According to r2SCAN+rVV10, one Sr atom on a substrate-free GaS single layer with an isolated S vacancy in the uppermost S plane (at its adsorption site for approach from above) has a net atomic charge of Sr from Bader analysis of 1.53 e, a Hirshfeld magnetic moment of Sr of 0.00 μB, a total magnetization of 0.0 μB, a minimum Sr–S distance of 2.72 Å and a minimum Sr–Ga distance of 3.02 Å.